Calculated properties

Q: What does r2SCAN+D4 give for AsSe2 (space group C2)?
A: The net magnetization is 0.00 μ_B/atom.

Task: estimate the r2SCANh result for ScAlO3 (space group P63cm).
Answer: net magnetization 0.00 μ_B/atom

Q: What does r2SCAN+rVV10 give for Ag2GaAlS4 (space group I-4)?
A: The net magnetization is 0.00 μ_B/atom.

Task: estimate the r2SCAN+U result for Mn2Cr3O12 (space group P21/c).
Answer: net magnetization 0.00 μ_B/atom

Task: estimate the DFT-r2SCAN result for ReP3 (space group Pnma).
Answer: net magnetization 0.00 μ_B/atom

Q: What does r2SCAN+rVV10 give for Li3AgGe (space group R3m)?
A: The net magnetization is 0.00 μ_B/atom.

Q: What does DFT-r2SCAN give for MgHfPt2 (space group Fm-3m)?
A: The net magnetization is 0.00 μ_B/atom.

Q: What does r2SCAN+rVV10 give for KCu2NbSe4 (space group Ama2)?
A: The net magnetization is 0.00 μ_B/atom.

Q: What does DFT-r2SCAN give for LiCa3Zr3TaO12 (space group P21)?
A: The net magnetization is 0.00 μ_B/atom.

Task: estimate the DFT-HSE06 result for LaBi7Ti6O24 (space group P1).
Answer: net magnetization 0.00 μ_B/atom

Task: estimate the r2SCAN+rVV10 result for Zn3Al2S6 (space group R3).
Answer: net magnetization 0.00 μ_B/atom

Task: estimate the r2SCAN+rVV10 result for CeSnPN (space group R-3m).
Answer: net magnetization 0.00 μ_B/atom